DFT results

* BaMo3N6 (P-62m, #189): r2SCAN ΔHf -0.38 eV atom⁻¹
* strontium gallate (P21/c, #14): HSE06 calculated Eg^dir 4.92 eV, calculated band gap with SOC 4.92 eV, mass per unit volume 4.77 g/cm³, energy relative to the most stable decomposition products -12 meV atom⁻¹; vs observed: SrGa2O4 (phase not stated): optical gap 4.7 eV (optical absorption)
* CsRbNi9In11 (R3m): r2SCAN+rVV10 mass per unit volume 7.24 g/cm³, energy relative to the most stable decomposition products 15 meV atom⁻¹, D(EF) 0.46 per eV per atom
* HfTi2N3 (C2/m, #12): r2SCAN elastic modulus (E) 440 GPa
* BaWS4 (I41/acd, #142): HSE06 calculated bandgap energy 2.84 eV
* Ba6Mg23 (Fm-3m, #225): PBEsol mass per unit volume 2.69 g/cm³, energy relative to the most stable decomposition products -2 meV atom⁻¹, D(EF) 0.71 per eV per atom
* (10-10) LiCuAl surface (P-3m1, #164): r2SCAN γ_surf 0.94 J/m2
* (10-3) Ba2Cd3O5 surface (C2/m, #12): r2SCAN IP 4.33 eV
* Sr2BiI (R-3m, #166): HSE06 with spin-orbit coupling where it matters, averaged at 300 K, over all directions average effective mass of holes with the HSE06 hybrid functional 0.40 m_0
* (001) Ba2La2GeS3 surface (Pmma, #51): PBEsol γ_surf 0.28 J/m2
* ScVC (C2/m, #12): r2SCAN maximum magnetic moment on an individual atom 0.53 μ_B, magnetization 0.00 T, absolute value of the spin polarization at EF 0.00 %, min(E_non-FM) − EFM -7 meV per magnetic atom
* (011) monoclinic sodium hexafluoroscandate surface: r2SCAN+rVV10 γ_surf 0.60 J/m2